First-principles data

With r²SCAN ΔSCF on r²SCAN+rVV10 geometries, we obtain for a Mo atom (bonded to 2 O and 2 Cl, and to 2 O of the surface) of intact adsorbed MoO2Cl2 on hydroxylated hexagonal La<sub>2</sub>O<sub>3</sub>(0001) (10.0 OH/nm²) (θ = 0.83 nm⁻²) (remark: not checked against measurements; one of several forms of this termination; the surface is metastable, as it has a lower form; partly dissociated, with a bond stretched by over 18%; a bond of the surface opens; less sure for a transition metal in a compound) a ΔE<sub>initial</sub>(Mo 3d5/2) relative to Mo bonded to 2 O and 2 Cl in MoO<sub>2</sub>Cl<sub>2</sub>(g) of -2.03 eV.